[HISS + one-dimensional multiphonon theory with HSE06 coupling] HfO2 (Pca21), Ti on Hf's site, net spin 2 μB at charge +2 and 1 μB at charge +1 (remark: the same atoms are lower as another defect; such values missed their lab check badly, and real capture can be far faster): direct MPE hole capture cross section at 300 K (initial charge +1) = 7.7e-17 cm²